Calculated properties

r²SCAN+rVV10 run on non-crystalline SiO2 bearing 4.1 fluorine atoms per nm², etch step (*O)SiF3 + HF(g) + H2O(g) → *OH + H2O(g) + SiF4(g) (HF breaking the last Si-O back bond, with H2O as the proton's relay; once the site has reacted with 1 HF), initial d(Si-F) = 1.56, 1.57, 1.57 Å and d(Si-O) = 1.61 Å at the reacting Si, 1.61 Å bond broken, cell area 1.45 nm² (remark: one patch of a glass that a learned potential made; one site of one small amorphous model; the surface is metastable, as it has a lower form) finished: zero-point vibrational energy (ZPVE) correction to the coadsorption energy of the two unreacted molecules = 0.18 eV, ZPE(separated products) − ZPE(separated reactants) = 0.06 eV
r²SCAN+rVV10 run on hydroxylated bixbyite In2O3(111), with 3.4 bridging OH per nm², etch step *In + *OH + HCl(g) + H2O(g) → *In-Cl + H2O(g) + H2O(g) (HCl turning OH into H2O, with H2O as the proton's relay), 1.78 nm² cell finished: zero-point vibrational energy (ZPVE) correction to the coadsorption energy of the two unreacted molecules = 0.17 eV, ZPE(separated products) − ZPE(separated reactants) = 0.07 eV
r²SCAN+rVV10 run on β-Si3N4(10-10) with 4.5 NH2 and 4.5 NH per nm², etch step (*N)3Si(NH2) + HF(g) + NH3(g) → (*N)3SiF + NH3(g) + NH3(g) (HF replacing NH2, with NH3 as the proton's relay), 1.32 nm² cell (remark: a proton is already shared or passed in the adsorbed state) finished: zero-point vibrational energy (ZPVE) correction to the coadsorption energy of the two unreacted molecules = 0.19 eV
r²SCAN+rVV10 run on Si(110), with one H on each top Si atom, etch step (*Si)Si(OH)3 + H2O(g) + H2O(g) → *SiH + H2O(g) + Si(OH)4(g) (H2O breaking the last Si-Si back bond, with a second H2O as the proton's relay; once the site has reacted with 2 H2O), 1.25 nm² cell finished: zero-point vibrational energy (ZPVE) correction to the coadsorption energy of the two unreacted molecules = 0.20 eV